GGA-PBEsol run on monoclinic ZrO2, diffusion of interstitial B, path: the lowest for long-range travel along one line, charge +3 (remark: not checked against measurements) finished: migration barrier = 0.56 eV
r²SCAN run on diffusion of the Ni vacancy in bulk MnP-type NiSi (remark: not checked against measurements) finished: migration energy = 2.12 eV
GGA-PBEsol run on diffusion of the pair of substitutional Cu and a vacancy on N sites along the Σ5 (310)[001] symmetric tilt grain boundary in rock-salt TiN (remark: not checked against measurements) finished: energy barrier to migration along [001] = 4.66 eV, energy barrier to migration along [1-30] = 3.61 eV, lowest activation energy for migration along the boundary minus that in the bulk = 0.77 eV, migration barrier in the easiest direction minus the bulk's, plus the segregation energy = -3.65 eV
r²SCAN run on cubic Ta (Im-3m, no. 229), diffusion of interstitial Cu (remark: not checked against measurements; activation energies built on it missed their lab check) finished: barrier to long-range 3D migration = 0.03 eV